DFT results

r2SCAN-L predicts that MoAs₂ (space group Cmc2₁) ((001) biaxial strain, ε∥ = +2%, ε⊥ = 0) has a density of states within about 0.2 eV of the Fermi energy of 0.219 states/eV per atom, a strain energy of 14.02 meV/atom and an average in-plane normal stress (+ tensile, − compressive) of 6.202 GPa. HISS predicts that Pb₂ZrSnO₆ (space group Pmm2) has a calculated band gap Eg of 4.45 eV.